DFT results

Compound; Symmetry; Case; Functional; Remark; Result
TaNb; P4/nmm; (103) slab; r2SCAN; -; electron work function 4.24 eV
Zr2Si3Se; Cmcm; -; r2SCAN; -; "weighted surface energy γ̄ (Wulff shape) 0.50 J/m²; relative area of the most exposed facet family in the Wulff construction 77 %; equilibrium morphology flatness 6.37; elongation of the equilibrium crystal shape 1.07; sphericity of the equilibrium crystal shape 0.54; formation energy of a 5 nm nanoparticle -0.806 eV/atom"
K29Li3Si32; R-3; -; r2SCAN+rVV10; -; "D_calc 1.75 g/cm3; decomposition energy ΔE_d (compound minus competing phases) 16 meV atom⁻¹; crystal binding energy relative to isolated atoms 3.06 eV/atom"
NaTi5O10; P2/m; -; r2SCAN; the magnetic order is undecided; "maximum local moment m_max 0.32 μ_B; magnetisation μ_0M 0.00 T; magnitude of the spin polarisation P at the Fermi energy 0.00 %; ferromagnetic stabilization energy relative to the lowest competing magnetic order -2 meV per magnetic atom"